SmPdGe (Cmcm); PBEsol; D_calc: 8.770 g/cm3; mean NN distance: 2.721 Å; lattice constant a: 4.348 Å; cell parameter along the b axis: 7.519 Å; lattice parameter c: 7.631 Å; average distance from the Pd site to its 3 nearest neighbors: 2.508 Å
ScNiPd3In (R3m); PBEsol; D_calc: 9.378 g/cm3; mean NN distance: 2.638 Å; lattice constant a: 5.243 Å; lattice parameter c: 12.00 Å; average distance from the Sc site to its 16 nearest neighbors: 3.041 Å
ordered HgS0.75Te0.25 (Pm); PBEsol; D_calc: 7.751 g/cm3; lattice constant a: 6.983 Å; cell parameter along the b axis: 4.262 Å; β (conventional cell): 90.17 degrees; average distance from the Hg site to its 4 nearest neighbors: 2.618 Å
ordered In2.5Al0.5N2Sb (P3m1); r²SCAN; D_calc: 6.486 g/cm3; mean NN distance: 2.301 Å; lattice constant a: 3.372 Å; lattice parameter c: 23.41 Å; average distance from the N site to its 4 nearest neighbors: 2.095 Å
Mn2IrCo2PdAl2 (P4mm); PBEsol; D_calc: 9.509 g/cm3; mean NN distance: 2.527 Å
Be3HgZn3S7 (R3m); HSE06; D_calc: 4.230 g/cm3; mean NN distance: 2.202 Å; lattice constant a: 3.694 Å; lattice parameter c: 64.59 Å; average distance from the Be site to its 4 nearest neighbors: 2.186 Å
Li6PO5I (F-43m), under biaxial strain of +3% in the (001) plane; HSE06; D_calc: 3.010 g/cm3; mean NN distance: 1.882 Å; minimum distance from I to its nearest neighbors: 2.993 Å; distance from iodine to the furthest atom in its first coordination sphere: 3.061 Å; strain along the (001) plane normal: -1.878 %
Ti3TeSe (Cmcm); r2SCAN+D3(BJ); D_calc: 5.716 g/cm3; mean NN distance: 2.637 Å; lattice constant a: 4.827 Å; cell parameter along the b axis: 17.40 Å; lattice parameter c: 4.844 Å; average distance from the Ti site to its first coordination shell: 2.913 Å